Compound & Space group & Case & Theory & Remark & Formation energy [eV] \\
\hline
Sr$_{2}$CdO$_{3}$ & Imm2, no. 44 & neutral Sr$_\text{Cd}$, 30-atom cell, from the pure elements & MACE-MPA-0 (machine-learned potential) & - & -3.5 \\
TiPt$_{3}$SSe$_{7}$ & Cm, no. 8 & neutral V$_\text{Se}$ (site 3 of 7), 24-atom cell, from the pure elements & DFT-LDA & doubtful: it includes the strain energy of another functional's geometry & 1.9 \\
TaW$_{3}$S$_{2}$Se$_{6}$ & Pmm2, no. 25 & neutral W$_\text{S}$, 24-atom cell, from the pure elements & HSE06 hybrid DFT & doubtful: it includes the strain energy of another functional's geometry & 4.8 \\
InGa$_{2}$P$_{3}$ & P2, no. 3 & neutral Ga$_\text{P}$ (next to 2 Ga and 2 In), 24-atom cell, from the pure elements & PET-OMat-S (machine-learned potential) & - & 2.0 \\
CrAu5 & Cmmm & neutral Cr vacancy, 24-atom cell, Au-rich & HSE06 hybrid DFT & doubtful: it includes the strain energy of another functional's geometry & 0.5 \\
MnAu$_{2}$Al & P6$_{3}$/mmc, no. 194 & neutral Al$_\text{Mn}$, 32-atom cell, from the pure elements & OFR2 & doubtful: it includes the strain energy of another functional's geometry & 0.0 \\
ZrCd & P4/nmm, no. 129 & neutral Cd$_\text{Zr}$, 36-atom cell, Cd-rich & DFT (PBEsol) & - & 0.1 \\
ordered GaP$_{0.75}$As$_{0.25}$ & R3m, no. 160 & neutral P$_\text{As}$ (site 1 of 2), 48-atom cell, from the pure elements & DFT (PBEsol) & - & -0.2 \\
ordered In$_{0.875}$Ga$_{0.125}$Te$_{0.25}$Se$_{0.75}$ & Pm, no. 6 & neutral V$_\text{Se}$ (site 1 of 6), 32-atom cell, from the pure elements & PBEsol+D3(BJ) & doubtful: it includes the strain energy of another functional's geometry & 2.7 \\
Zr5GaSn2 & C2/c & neutral Zr vacancy (15-fold site), 32-atom cell, from the pure elements & DFT (PBEsol) & - & 2.9 \\
Zn$_{2}$CdTe$_{3}$ & Cmc2$_{1}$, no. 36 & neutral Cd$_\text{Zn}$, 36-atom cell, from the pure elements & DFT-LDA & doubtful: it includes the strain energy of another functional's geometry & 0.0 \\
In4PAs2Sb & P-42m & neutral As-on-Sb antisite, 32-atom cell, from the pure elements & MACE-MPA-0+D3(BJ) (machine-learned potential) & - & -0.4 \\
TaCuAl$_{6}$ & P4/mmm, no. 123 & neutral O$_\text{i}$, 32-atom cell, from the pure elements & DFT (PBEsol) & - & -3.2 \\
SrNi$_{3}$Si$_{2}$ & P6$_{3}$/mmc, no. 194 & neutral V$_\text{Sr}$, 36-atom cell, from the pure elements & mBEEF & doubtful: it includes the strain energy of another functional's geometry & 3.0 \\
ThS$_{2}$ & Fm$\bar{3}$m, no. 225 & neutral V$_\text{S}$, 48-atom cell, S-rich & N12 & - & 3.9 \\
TlNiGaF6 & P312 & neutral O interstitial, 27-atom cell, from the pure elements & DFT (PBEsol) & - & 1.9 \\